Simulation summary

When Pd2CuPt3Rh3Ti3 (P-1) is calculated with r²SCAN+SOC, the formation energy from the elements is -0.75 eV/atom.
When ScNiGa2 (Cmcm) is calculated with PET-OMat-S (machine-learned potential), the formation energy from the elements is -0.63 eV/atom.
When CoFe5Hf6 (Immm) is calculated with WC (remark: doubtful: it includes the strain energy of another functional's geometry), the formation energy from the elements is -0.33 eV/atom.
We ran SevenNet-0 (machine-learned potential) on Nb2Te3Se3 (Pm) (remark: doubtful: it includes the strain energy of another functional's geometry) and found that its formation energy from the elements is -0.49 eV/atom.